Within rev-vdW-DF2, the band of the Si-C stretch of CH2 bonded to C and Si (mixed with the skeletal bend at Si bonded to C, two Cl and O; one mode per cell) at the reacting site before the step O-H* + O-Si(nPr)Cl2* → (O)2Si(nPr)Cl* + HCl (earlier: Si(nPr)Cl3 binds at O-H and loses Cl as HCl) on amorphous SiO2 surface carrying 4.1 × 10¹⁴ OH/cm² (A_cell = 1.5 nm²) (remark: such values missed their lab check in r2SCAN+rVV10; one small patch, and a learned potential made the glass) is found to have a harm. freq. of 754 cm⁻¹.

A Zn atom (bonded to 4 O; 2.56 Å from the defect) at an O vacancy holding one H (charge +1; as H on metal; the missing O was bonded to 4 Zn; nearest metals Zn at 1.8 Å, Zn at 1.9 Å, Zn at 2.6 Å, Zn at 2.7 Å and Zn at 3.1 Å) in a-GaZnO (Ga:Zn = 1:5) was studied in r2SCAN meta-GGA (remark: such values missed their lab check; a learned potential made the glass), where its ⁶⁷Zn quadrupole coupling constant (C_Q) equals 23.5 MHz and its asymmetry η_Q of the quadrupole coupling tensor equals 0.39.

CO adsorbed on fluorinated α-Al2O3(1-102), with 8.2 terminal F and 8.2 bridging F per nm² (coverage 0.82 per nm², intact) was studied in ωB97M-V//r²SCAN+rVV10 (remark: not checked against measurements; the surface is metastable, as it has a lower form), where its ΔE_ads (negative means binding) equals -0.19 eV.

Ru(10-10) covered with a layer of atomic N (4.3 N atoms per nm²) was studied in r²SCAN+rVV10 on rescaled rev-vdW-DF2 geometries (remark: the same calculation in rev-vdW-DF2 missed its lab check on pure metals), where its mean adsorption energy per N atom, N taken from gaseous NH3 minus 3/2 H2, negative if exothermic equals 0.22 eV.

Within r²SCAN ΔSCF on r²SCAN+rVV10 geometries, a surface O atom (bonded to H and 2 Mg, and to Mo of the adsorbate; donating 2 H bonds to O; 0.5 Å above the adsorbate-free surface's top heavy atom) beside intact adsorbed MoO2Cl2 on hydroxyl-covered MgO(111) bearing 13.1 bridge-bonded OH per nm² (surface coverage 1.09 nm⁻²) (remark: its lab check passed, but had no case like this; a bond of the surface opens) is found to have an O 1s core ionization energy (relative to the vacuum level of the surface with no adsorbate, calibrated using one experimental peak) of 534.64 eV, an O 1s core-level shift with respect to the substrate line of 2.41 eV, an initial-state component of the O 1s binding energy shift with respect to the substrate line of 2.63 eV and a screening component of the substrate-referenced oxygen 1s binding-energy shift of -0.22 eV.

Within r2SCAN meta-GGA, the (P(C) + Mg(Si)) complex in 4H-silicon carbide (4H phase, charge state -1, on the C site coordinated by 4 Si at 1.89 Å and the Si site coordinated by 4 C at 1.88 to 1.89 Å) is found to have a Bader partial charge q on one carbon atom lying 3.7 Å from the defect center of -2.74 e.

Within r2SCAN meta-GGA, a Zn atom (neighbours O at 1.94 and 1.95 Å; H at 1.75 Å; nearest metal Zn at 2.67 Å; 1.56 Å from the defect) at an O vacancy holding one H (charge -1; as H on metal; the missing O was bonded to 1 In and 2 Zn; nearest metals Zn at 1.6 Å, Zn at 1.8 Å, In at 1.8 Å, In at 2.8 Å and Zn at 2.8 Å) in In-Ga-Zn oxide (amorphous, 1:1:4 metal atomic ratio) (remark: such values missed their lab check; a learned potential made the glass; metals trap two of the electrons, and in HSE06 such forms are almost never as stable as charge +1) is found to have a ⁶⁷Zn quadrupole coupling constant (C_Q) of 24.3 MHz and an asymmetry η_Q of the quadrupole coupling tensor of 0.43.

polar o-Hf0.5Zr0.5O2 co-doped on the cation sublattice with Ba (6.25%) and W (6.25%) (mechanically free, single Hf14Zr14Ba2W2O64 SQS, monodomain, long axis as 1, polarization as 3, sign of P taken from the fluorite reference) was studied in r2SCAN meta-GGA (remark: not checked against measurements), where its piezoelectric stress constant e33 equals -2.25 C m⁻², its piezoelectric stress constant e31 equals -3.55 C m⁻², its piezoelectric stress constant e32 equals -2.33 C m⁻², its piezoelectric stress constant e15 equals -0.59 C m⁻² and its piezoelectric stress constant e24 equals 0.65 C m⁻².

One CH4 molecule in amorphous GeS2 (at one cell's bottleneck, centred 2.3 Å from the nearest atom of the undisturbed glass, closest contact H to S 2.63 Å) was studied in PBE0-D3(BJ) on r²SCAN+rVV10 geometries (remark: not checked against measurements; a learned potential made the glass; the top is approximate, as no saddle converged), where its E_a for permeation (highest transition state on the easiest route through the glass vs. the free gas) equals 0.36 eV and its E_TS − E_min for diffusion (TS: highest point of the easiest path through the glass, min: lowest-energy site) equals 0.71 eV.

Within HSE06 on r²SCAN geometries, an O atom (bonded to 2 Ga and 1 Zn; 3.47 Å from the defect) at interstitial H (charge +1; as a hydroxyl; nearest metals Ga at 2.4 Å, Zn at 2.4 Å, Ga at 2.6 Å, Ga at 3.1 Å and Ga at 3.3 Å) in a-GaZnO (Ga:Zn = 2:1) (remark: such values missed their lab check; a learned potential made the glass) is found to have a C_Q(¹⁷O) of 5.11 MHz.

Within rev-vdW-DF2, RhCp(CO)2 adsorbed on Rh(111) precovered with 7.6 CO per nm² (lateral cell area: 1.57 nm²) is found to have a shortest adsorbate-surface Rh-Rh bond length of 2.60 Å, a shortest C-Rh distance (adsorbate C, surface Rh) of 1.94 Å, a r_max(Rh–C), adsorbate-internal bonds of 2.28 Å, a longest C-C bond length in the adsorbate of 1.44 Å and an intra-adsorbate C–O bond length of 1.17 Å.

Within PBEsol + non-self-consistent spin-orbit coupling on rescaled r²SCAN geometries, a free-standing 0.7 nm thick (100) film of Ru2Si [Pnma] (16 atomic layers, both faces Ru-terminated and cut 0.18 Å above the next Si layer, 300 K, current along [010]) (remark: not checked against measurements; functionals differ widely on its moments) is found to have a ballistic electrical conductance per unit transverse length of 6.92 G₀/nm, a G_ballistic/A of 0.766 ×10¹⁵ S/m², a (G_bal/A)/(G_bal/A)_bulk of 1.05 and an electrical conductivity normalized to the bulk value for the same constant relaxation time of 0.760.

Within DFT (PBEsol), InAs [F-43m] (in uniaxial strain normal to (111), lateral lattice held) is found to have a σ_true (tension, ε = 1.2%) of 1.19 GPa, a σ_true (tension, ε = 3%) of 2.93 GPa, a σ_true (tension, ε = 6%) of 5.46 GPa, a σ_true (tension, ε = 9%) of 7.53 GPa, a σ_true (tension, ε = 12%) of 9.04 GPa and a σ_true (tension, ε = 15%) of 9.84 GPa.

A C atom (in C2F3O2; bonded to 3 F and C) of reacted CF3COOH (split into C2F3O2 (on Cu) and H (on O)) on bare Cu2O(111) surface (surface coverage 0.81 nm⁻²) was studied in HSE06 ΔSCF on r²SCAN+rVV10 geometries (remark: not checked against measurements; another termination may be more stable; the surface is metastable, as it has a lower form; includes a rearrangement of the slab; other products may be lower; less sure, as electrons probably drifted into a level that the hole pulls down), where its C 1s binding energy minus that of C bonded to 3 F and C in gaseous CF3COOH equals -2.06 eV.

Within DFT (PBEsol), the band of the free N-H stretch of hydrogen-bonded NH2 bonded to Hf and Si (one mode per cell) at the reacting site after the step N-H* + Hf(NMe2)4 → N-Hf(NMe2)3* + HNMe2 on (10-10)-oriented β-Si3N4 with 4.5 NH2 and 4.5 NH surface species per nm² (A_cell = 1.3 nm²) (remark: the product may have lower forms) is found to have an avg. bond length (stretching bonds) of 1.030 Å.

Within LAK on r²SCAN geometries, an O atom (bonded to 2 In, 1 Ga and 1 Zn; 2.91 Å from the defect) at an O vacancy (charge 0; the missing O was bonded to 1 In, 1 Ga and 1 Zn; nearest metals Ga at 1.6 Å, In at 1.6 Å, Zn at 2.0 Å, In at 3.3 Å and Zn at 3.4 Å) in amorphous In-Ga-Zn oxide (In:Ga:Zn = 2:1:2) (remark: such values missed their lab check; a learned potential made the glass) is found to have a C_Q(¹⁷O) of 2.23 MHz.